DFT results

## rhodochrosite (MnCO3) (R-3c)
r²SCAN+U shifted to the HSE06 gap results
static index of refraction (electronic only): 1.75
clamped-ion dielectric permittivity ε(∞): 3.06
n(589 nm): 1.77
long-wavelength birefringence: 0.201
Δn(589 nm): 0.214
constringence: 47
experiment: refractive index 1.738 (calcite type, geometric mean of ordinary (twice) and extraordinary indices), size of the birefringence 0.218 (rhodochrosite, at 589 nm)

## Na3I2Br (I4/mmm)
r²SCAN shifted to the HSE06 gap + SOC results
static index of refraction (electronic only): 1.80
clamped-ion dielectric permittivity ε(∞): 3.24
n(589 nm): 1.84
long-wavelength birefringence: 0.002
Δn(589 nm): 0.002
constringence: 27

## Cs3Ta(O2)4 (I-42m)
r²SCAN shifted to the HSE06 gap results
static index of refraction (electronic only): 1.69
clamped-ion dielectric permittivity ε(∞): 2.86
n(589 nm): 1.71
long-wavelength birefringence: 0.079
Δn(589 nm): 0.081
constringence: 56

## Na2Li2PbO4 (C2/m)
r²SCAN shifted to the HSE06 gap results
static index of refraction (electronic only): 1.84
clamped-ion dielectric permittivity ε(∞): 3.37
n(589 nm): 1.90
long-wavelength birefringence: 0.095
Δn(589 nm): 0.102
constringence: 16

## KTl(BH4)2 (R-3m)
r²SCAN shifted to the HSE06 gap + SOC results
static index of refraction (electronic only): 1.72
clamped-ion dielectric permittivity ε(∞): 2.96
n(589 nm): 1.76
long-wavelength birefringence: 0.004
Δn(589 nm): 0.003
constringence: 29

## Rb2AuH (Cmcm)
r²SCAN+rVV10 shifted to the HSE06 gap results
static index of refraction (electronic only): 2.34
clamped-ion dielectric permittivity ε(∞): 5.47
n(589 nm): 2.51
long-wavelength birefringence: 0.588
Δn(589 nm): 0.341
direct optical absorption onset E_onset at 1 μm⁻¹: 1.53 eV

## Sr4GaON3 (Pbca)
r²SCAN shifted to the HSE06 gap results
static index of refraction (electronic only): 2.24
clamped-ion dielectric permittivity ε(∞): 5.02
n(589 nm): 2.38
long-wavelength birefringence: 0.090
Δn(589 nm): 0.109
direct optical absorption onset E_onset at 1 μm⁻¹: 2.91 eV

## La3GdHf4O14 (R-3m)
r²SCAN shifted to the HSE06 gap results
static index of refraction (electronic only): 1.99
clamped-ion dielectric permittivity ε(∞): 3.96
n(589 nm): 2.02
long-wavelength birefringence: 0.003
Δn(589 nm): 0.003
constringence: 48